Formula; Space group; Case; Theory; Remark; Result
aqueous cleavage of the Si-O bond of Si(C2H5)(OH)2-OSiH3 (a cluster model of a low-k film or a silane's monolayer) by water (helped by H3PO4); -; plus 3 explicit H2O, etchant conc. 1 M, proceeding associatively; ωB97M-V/SMD//B3LYP-D4; this method missed its lab check; "gas-phase electronic component of the free-energy barrier at 25 °C -9.2 kJ/mol; continuum solvation component of the Gibbs free energy barrier at 25 °C 35.9 kJ/mol; ZPE contribution to ΔG‡ at 25 °C 8.6 kJ/mol; thermal enthalpy component of the free energy barrier at 25 °C -6.7 kJ/mol; ΔG‡ − ΔH‡ at 25 °C (entropic term, −TΔS‡) 71.7 kJ/mol"
adsorbate-free W(110) surface; -; ordered monolayer of the thiol C7H8S (R-SH → RS* + ½ H2, R = benzyl), 4.72 molecules/nm², 2 per cell; rev-vdW-DF2; "this kind of calculation missed its lab check; such changes were mostly too negative"; work function shift ΔΦ on coating -1.60 eV
zircon-type hafnium silicate; -; V_Hf defect, net spin moment: 1 μB for charge -1, 0 μB for charge -2; DD-r2SCAN; "one charge is never the lowest (negative U); such values missed their lab check"; "vertical optical emission energy, conduction band to defect, charge -1 before capture 4.55 eV; optical ionization energy (vertical) for electron detrapping from charge -2 7.63 eV; Eem for hole capture at q = -2 (vertical, if radiative) 0.95 eV; optical ionization energy (vertical) for hole detrapping from charge -1 4.03 eV"
Aurivillius-phase strontium bismuth tantalate; #36; Pb_Bi defect, each chemical potential set to the energy per atom of the pure element; rev-vdW-DF2 with HSE06 band edges; not checked against measurements; "formation energy with the Fermi level at midgap 0.66 eV; thermodynamically stable charge state at EF = E_VBM + Eg/2 -1 e"